Relaxed structures from a DFT study of interstitial F at the coincidence interface of Si-terminated CoSi2(111) with Ru(0001)

They can include metastable forms and reference structures, such as a clean host or a free molecule. Learned potentials proposed many of the starting structures, and made any amorphous part.

A slab (Co35FRu52Si70), relaxed in r2SCAN with the first 34 atoms held:
158
Lattice="9.3964 3.255 0 -7.5171 6.51 0 0 0 34.78" pbc="T T F"
Ru 3.912 2.855 12.574
Ru 2.38 4.944 12.574
Ru 4.955 5.226 12.574
Ru -1.651 2.217 12.725
Ru 1.214 2.445 12.683
Ru 6.659 3.095 12.683
Ru -4.788 6.826 12.725
Ru 0.772 7.237 12.725
Ru 3.374 7.486 12.683
Ru -3.25 4.467 12.837
Ru -0.377 4.727 12.837
Ru -2.039 7.086 12.837
Ru 9.387 3.257 13.3
Si -0.111 2.362 14.631
Si -5.432 5.419 14.631
Si -1.889 5.427 14.641
Si -0.124 8.499 14.631
Si 3.792 1.951 14.658
Si 1.656 5.5 14.658
Si 5.798 5.575 14.658
Co 3.749 4.342 14.96
Co 1.771 1.116 15.12
Co 7.531 4.242 15.12
Co 1.944 7.668 15.12
Co -3.706 4.341 15.526
Co -0.04 4.396 15.526
Co -1.921 7.544 15.526
Si 1.897 3.27 16.08
Si 5.603 3.274 16.08
Si 9.387 3.257 16.092
Si 3.747 6.482 16.08
Si -1.857 3.215 16.226
Si -3.821 6.505 16.226
Si 0.011 6.56 16.226
F 3.746 4.354 4.868
Ru 1.288 0.887 6.503
Ru -3.004 2.968 6.523
Ru -0.326 3.17 6.518
Ru 2.486 3.43 6.506
Ru 5.172 3.699 6.507
Ru 7.975 3.931 6.501
Ru -4.621 5.197 6.518
Ru -1.885 5.423 6.523
Ru 0.799 5.692 6.522
Ru 3.597 5.887 6.504
Ru -3.461 7.624 6.523
Ru -0.713 7.906 6.517
Ru 1.991 8.201 6.503
Ru -1.59 2.256 8.537
Ru 1.126 2.481 8.5
Ru 3.915 2.722 8.524
Ru 6.674 2.997 8.5
Ru 9.387 3.257 8.53
Ru 2.266 5.007 8.524
Ru 5.068 5.293 8.525
Ru -4.778 6.751 8.537
Ru 0.705 7.267 8.537
Ru 3.452 7.543 8.501
Ru -3.185 4.533 8.566
Ru -0.464 4.749 8.566
Ru -2.013 6.997 8.565
Ru 2.428 3.391 10.538
Ru 5.234 3.674 10.539
Ru 3.586 5.962 10.539
Ru -3.039 2.961 10.637
Ru 0.823 5.664 10.638
Ru -3.448 7.658 10.638
Ru 1.268 0.895 10.659
Ru -0.291 3.165 10.682
Ru 7.975 3.916 10.661
Ru -4.647 5.175 10.682
Ru -1.888 5.428 10.727
Ru -0.728 7.943 10.683
Ru 2.004 8.214 10.66
Si 3.748 4.343 17.513
Si 1.847 1.097 17.562
Si 7.508 4.319 17.562
Si 1.888 7.611 17.562
Si -3.768 4.338 17.752
Si -0.008 4.346 17.752
Si -1.895 7.599 17.752
Co 1.915 3.243 18.366
Co 5.614 3.305 18.368
Co 9.385 3.257 18.36
Co 3.712 6.478 18.368
Co -1.885 3.211 18.473
Co -3.812 6.53 18.473
Co 0.026 6.539 18.473
Si 0.026 2.157 19.181
Si 3.765 2.192 19.204
Si -5.679 5.401 19.182
Si -1.89 5.426 19.213
Si 1.878 5.398 19.203
Si 5.599 5.432 19.205
Si -0.018 8.72 19.182
Si 1.876 3.251 20.703
Si 5.626 3.267 20.704
Si 9.385 3.256 20.693
Si 3.738 6.506 20.704
Si -1.891 3.254 20.76
Si -3.773 6.512 20.76
Si -0.011 6.513 20.761
Co -0.001 2.163 21.475
Co 3.754 2.177 21.496
Co -5.662 5.418 21.476
Co -1.892 5.425 21.503
Co 1.868 5.415 21.495
Co 5.615 5.429 21.497
Co -0.013 8.694 21.477
Si 1.87 1.079 22.241
Si 3.745 4.339 22.25
Si 7.505 4.346 22.242
Si 1.86 7.592 22.242
Si -3.78 4.341 22.25
Si -0.011 4.331 22.25
Si -1.888 7.6 22.25
Si -0.009 2.165 23.785
Si 3.749 2.168 23.798
Si -5.655 5.42 23.786
Si -1.893 5.423 23.801
Si 1.865 5.419 23.798
Si 5.622 5.425 23.799
Si -0.013 8.683 23.786
Co 1.87 1.078 24.544
Co 7.504 4.342 24.544
Co 1.861 7.59 24.545
Co -3.775 4.34 24.552
Co -0.014 4.332 24.551
Co 3.745 4.336 24.551
Co -1.888 7.593 24.552
Si 1.867 3.246 25.334
Si 9.384 3.25 25.326
Si -1.894 3.252 25.341
Si 5.629 3.251 25.334
Si -3.767 6.506 25.34
Si -0.013 6.501 25.341
Si 3.743 6.506 25.334
Si 1.866 1.08 26.848
Si 7.503 4.338 26.849
Si 1.863 7.59 26.849
Si -3.772 4.337 26.853
Si -0.016 4.336 26.853
Si 3.744 4.336 26.854
Si -1.893 7.59 26.852
Co -1.894 3.249 27.628
Co 1.866 3.247 27.62
Co 5.625 3.251 27.619
Co -3.772 6.505 27.627
Co -0.014 6.504 27.629
Co 3.743 6.504 27.619
Co 1.866 9.759 27.612
Si -0.013 2.163 28.275
Si 3.746 2.164 28.276
Si -5.653 5.419 28.274
Si -1.894 5.419 28.282
Si 1.865 5.418 28.277
Si 5.623 5.42 28.276
Si -0.013 8.675 28.275
